Computed values

crystal; case; method; Bader charge on the reacting Nb atom in the transition state [e]; Bader charge on the reacting Zn atom in the transition state [e]; Bader charge on the reacting C atom in the transition state [e]
bare Nb(110); reaction ZnEt2 → ZnEt* + Et* (dissociative adsorption), 1.23 nm² cell; r²SCAN+rVV10; 0.36; 0.25; -0.43